Simulation summary

orthorhombic RuNaO2 (Pnnm)
functional: r²SCAN
unit-cell edge length a: 5.218 Å
cell length b: 5.398 Å
cell length c: 2.809 Å
ρ: 6.551 g/cm^3
mean nearest-neighbour distance: 2.100 Å
mean separation ⟨d⟩ between sodium and its 6 closest neighbors: 2.176 Å

orthorhombic Cu10MgSr (Pmmm), neutral vacant Cu site (Va_Cu) (site 2 of 5), 24-atom cell
functional: HSE06
density of states N(E) averaged over approximately E_F ± 0.4 eV: 0.272 states/eV per atom

orthorhombic Sr2Ba2Se3Te (Pmmm)
functional: PBEsol
formation enthalpy: -1.94 eV atom⁻¹

tetragonal Al4Co5Fe (P4/mmm)
functional: PBEsol
transverse sound velocity v_t of the polycrystalline aggregate: 4.026 km s⁻¹
Debye temperature from elastic constants: 595.3 K

orthorhombic In7NP3As3 (Imm2), Si replacing In (Si_In) (site 7 of 7), 1 in 14
functional: r²SCAN
unit-cell edge length a: 4.117 Å
cell length b: 4.132 Å
cell length c: 40.61 Å
average distance from the dopant site to its 4 nearest neighbors: 2.297 Å
ΔV/V (per-atom volumes): -1.656 %

tetragonal In5CuS4Se4 (P-42m), neutral vacant In site (Va_In) (next to 4 Se), 28-atom cell
functional: r2SCANh
remark: doubtful
calculated maximum bandgap in the neighbourhood of the Fermi energy: 0.316 eV
experimental value: In5CuS4Se4 (phase not stated): band gap = 1.3 eV (film, spray-pyrolysed)

monoclinic InZr2 (C2/m)
functional: PBEsol
lowest optical phonon frequency at Γ (imaginary shown as negative): 67.04 cm^-1

tetragonal In2CuPd3 (110) surface (P4/mmm), 9.2 Å film
functional: rev-vdW-DF2
density of states N(E) averaged over approximately E_F ± 0.2 eV: 0.449 states/eV per atom

rhombohedral HgCd4Se5 (R3m)
functional: r²SCAN
orientationally averaged effective hole mass (harmonic average): 0.161 mₑ

tetragonal AlYGe (I4/mmm), neutral Ge-on-Al antisite (Ge_Al), 30-atom cell, from the pure elements
functional: HSE06
remark: doubtful: it includes the strain energy of another functional's geometry
E_f: 0.57 eV

tetragonal V2ZnO4, P replacing Zn (P_Zn), 1 in 4
functional: r²SCAN
remark: not the ground state; doubtful
substitution energy E_sub: 2.35 eV

monoclinic ReWMo3S9Te (Cm)
functional: HSE06+D3(BJ)
magnetic moment per atom: 0.06 μB per atom

tetragonal Zr3HfO8 (P422)
functional: MACE-MPA-0 (machine-learned potential)
highest zone-center phonon frequency of the computed cell: 672.1 cm^-1

tetragonal NbNaKOF5 (P4/nmm)
functional: PBEsol
formation enthalpy: -3.04 eV atom⁻¹

Hf3ZrS2Se6 (P3m1), N substituting for S (site 1 of 2), 1 in 8
functional: MACE-MPA-0+D3(BJ) (machine-learned potential)
substitution energy E_sub: 0.97 eV

tetragonal Au5Ta (P4/mmm), neutral vacant Au site (Va_Au) (site 2 of 3), 24-atom cell, Au-rich
functional: HSE06
remark: doubtful: it includes the strain energy of another functional's geometry
E_f: 0.79 eV

monoclinic AlCu5Ni2Pt2 (C2), Mn replacing Cu (Mn_Cu) (next to 2 Al, 6 Cu, 2 Ni and 2 Pt), 1 in 15
functional: r²SCAN
unit-cell edge length a: 4.456 Å
cell length b: 13.16 Å
cell length c: 4.475 Å
average distance from the dopant site to its 12 nearest neighbors: 2.619 Å
ΔV/V (per-atom volumes): 0.926 %

Y8Pt3PSe4 (R-3m), neutral P-on-Pt antisite, 32-atom cell, from the pure elements
functional: optPBE-vdW
remark: doubtful: it includes the strain energy of another functional's geometry
E_f: -1.37 eV

La2AgAl7 (P-4m2), neutral La-on-Al antisite (site 2 of 5), 40-atom cell
functional: r²SCAN
average displacement of first-nearest-neighbor atoms away from the defect site: 0.201 Å
maximum atomic displacement in the host lattice: 0.205 Å

Au5Ag (P-6m2)
functional: HSE06
remark: doubtful
density of states N(E) averaged over approximately E_F ± 0.4 eV: 0.270 states/eV per atom

monoclinic Sb6S4Te5 (Cm)
functional: r2SCAN+rVV10+SOC
remark: doubtful: the gap is so narrow that the bands may be inverted
m_e*: 0.18 mₑ

cubic PtCoSi (F-43m)
functional: MS-B86bl
density of states N(E) averaged over approximately E_F ± 0.2 eV: 0.405 states/eV per atom
average v_F: 7.149 10⁵ m/s

Cs2HgF6 (Fm-3m), (110) surface, 9.6 Å film
functional: HSE06
calculated energy band gap: 0.00 eV

orthorhombic NiCu2O3 (Pmmn)
functional: HSE06
remark: not the ground state; doubtful
calculated energy band gap: 1.47 eV

rhombohedral MoZr2Ti2C5 (R3m)
functional: r²SCAN
unit-cell edge length a: 3.173 Å
cell length c: 38.88 Å

orthorhombic RbI3 (010) surface (Pnma), 13.1 Å film
functional: PBEsol
calculated minimum direct band gap: 1.855 eV

monoclinic Sn3O4 (P2_1/c)
functional: BEEF-vdW
m_e*: 0.57 mₑ

rhombohedral FeBiO3 (R3c)
functional: r²SCAN
largest on-site spin moment: 3.881 Bohr magnetons
experimental value: ordered moment = 3.8 μB (for Fe, approximate)

tetragonal Zn2CdSTe2 (100) surface (I-4m2), 8.4 Å film
functional: HSE06
calculated minimum direct band gap: 2.035 eV

orthorhombic SnZn4La2Ge3 (C222), Al replacing Ge (Al_Ge) (4-fold site), 1 in 9
functional: HISS
density of states N(E) averaged over approximately E_F ± 0.4 eV: 0.305 states/eV per atom

monoclinic LaKGeSe4 (P2_1), Br replacing Se (Br_Se) (site 4 of 4), 1 in 16
functional: r²SCAN
unit-cell edge length a: 7.003 Å
cell length b: 7.191 Å
cell length c: 9.034 Å
average distance from the impurity site to its closest neighbour: 2.897 Å
ΔV/V (per-atom volumes): 1.350 %

orthorhombic Rh3Sr2Sb4 (001) surface (Fmmm), 13.3 Å film
functional: HSE06
remark: doubtful: it includes the strain energy of another functional's geometry
surface energy per unit area: 0.21 J/m2